r2SCAN meta-GGA run on ordered GaP0.8Sb0.2 (space group No. 160) finished: E_form = -0.40 eV per atom
PET-OMat-S (machine-learned potential) run on USi3 (uranium trisilicide) (space group No. 221), +1.5% biaxial strain in the (001) plane, other dimensions held (remark: without LO-TO splitting) finished: highest-frequency Γ mode without LO–TO splitting = 316 1/cm